Crystal & Space group & Method & Result \\
\hline
FeV2S4 & C2/m & HSE06 & computed band gap 1.2 eV \\
protactinium pentafluoride & I4/m & r2SCAN shifted to the HSE06 gap + spin-orbit coupling & refractive index at long wavelengths 1.57; electronic permittivity 2.46; refractive index at 589 nm 1.58; birefringence at long wavelengths 0.089; birefringence at 589 nm 0.093; Abbe number 67 \\